DFT results

SiH3N(C(CH3)(NCH3))(CH3) adsorbed at the (111) facet of Cu was studied in rev-vdW-DF2 (remark: some starts fell apart, so it may be short-lived), where its shortest interfacial N–Cu bond, adsorbate N to surface Cu equals 2.08 Å, its shortest interfacial Si–Cu bond, adsorbate Si to surface Cu equals 2.33 Å, its shortest interfacial H–Cu bond, adsorbate H to surface Cu equals 1.65 Å, its longest C-N bond length in the adsorbate equals 1.47 Å, its d(C–C) in the adsorbate equals 1.51 Å and its intramolecular N–Si bond length of the adsorbed species equals 1.82 Å.